Compound & System & Theory & Remark & Thermodynamic transition level ε(+2/+1) relative to the 4H-SiC valence band maximum [eV] & Thermodynamic transition level ε(+1/0) relative to the 4H-SiC valence band maximum [eV] \\
\hline
Sb on Si's site with added H near the interface of nitrided SiO2 on the polar faces of 4H-SiC & 3.1 Å into the 4H-SiC from interface 1, the Si face, (0001), of 4H-SiC against nitrided SiO2 & HISS & one site in one model; a metastable level in HSE06; its depth differs with its charge; the same calculation in HSE06 missed its lab check & 1.45 & 1.54 \\